Simulation summary

1. Sc3P2Bi (P63/mmc): optB88-vdW (remark: doubtful: the average over energy may be far from the value at the Fermi level itself, and can even change the other way) electronic density of states near the Fermi level (within about 0.4 eV) 0.400 states/eV per atom
2. Sc4Te3S4 (C2/m): DFT-HSE06 E_f -1.69 eV/atom
3. Pt2NbLi (P4/mmm): DFT-PBEsol (remark: doubtful) mean Fermi speed 5.751 10⁵ m/s
4. Ni3Cr (P63/mmc): DFT-r2SCAN (remark: not the ground state) electronic density of states near the Fermi level (within about 0.2 eV) 1.231 states/eV per atom, electron spin polarization in an energy window around EF 71.23 %, maximum local spin moment 2.603 Bohr magnetons
5. GaNbTiC (P-6m2): PET-OMat-S (machine-learned potential) (remark: without LO-TO splitting) highest optical phonon frequency at Γ 643 1/cm
6. BaZn2Si (Cmcm): PET-OMat-S (machine-learned potential) atomic volume 23.6 Å^3/atom
7. ZnAg2Cl4 (Aem2): DFT-PBEsol electron band mass 0.35 m_0
8. CoIrVGe (P4mm): DFT-PBEsol atomic volume 12.9 Å^3/atom
9. PtLaSbO6 (P312), -1.6% biaxial strain in the (10-10) plane: B3LYP calculated band-gap energy 4.50 eV
10. Co7Mo (P-6m2): PBEsol+SOC magnetic moment 0.85 Bohr magnetons per atom
11. Al5CuPtAg (P4mm), -0.75% uniaxial strain along [001]: EAM (force field) (remark: doubtful: it relaxed to a cell whose proportions differ from the given one's by over 8%) energy relative to the unstrained structure 0.166 meV per atom, uniaxial stress (tension positive) -0.463 GPa
12. ZnNa2SiSe4 (I-4), at 2 GPa: DFT-HSE06 electron band mass 0.23 m_0